First-principles data

According to r²SCAN+rVV10, orthorhombic Ba2GeSe4 (Pnma, no. 62) has an E_f of -1.57 eV/atom.
At the r²SCAN level, tetragonal Sr2FeCrAsO3 (P4/nmm, no. 129) shows an E_f of -2.16 eV/atom.
According to r²SCAN, orthorhombic KDyTiO4 (Pbcm, no. 57) has an E_f of -3.30 eV/atom.
At the HSE06 level, LaInO (P4/nmm) shows an E_f of -2.18 eV/atom.
At the HSE06 level, LuCrO3 (Pnma) shows an E_f of -3.04 eV/atom.
According to r²SCAN, cubic V6SnAs (Pm-3, no. 200) has an E_f of -0.30 eV/atom.
According to r²SCAN+rVV10, monoclinic K3TeF7 (Cm, no. 8) has an E_f of -2.71 eV/atom.
At the r²SCAN+rVV10 level, Ag8Cd4MnSn3Se12S4 (Cm) shows an E_f of -0.39 eV/atom.
According to r²SCAN, Rh2HfAl (I4/mmm) has an E_f of -1.09 eV/atom.
At the r²SCAN level, HfNbB2 (Amm2) shows an E_f of -0.82 eV/atom.
At the optB86b-vdW level, monoclinic DyBr2Cl (C2/m, no. 12) shows an E_f of -2.09 eV/atom.
In experiments on Ca3MgSi2O8 (P21/c), the formation enthalpy is -4537 kJ/mol (merwinite, 298 K). At the r²SCAN level, monoclinic tricalcium magnesium disilicate (Ca3MgSi2O8) (P21/c, no. 14) shows an E_f of -3.25 eV/atom.